* ordered Ta0.5Nb0.5Ru3 (P4/mmm), +1.6% biaxial strain in the (001) plane: PBEsol density of states within about 0.2 eV of the Fermi level 1.133 states/eV per atom
* Bi2Sb4Se3Te6, 2D slab, +4% biaxial strain in its plane: r²SCAN electron affinity 5.01 eV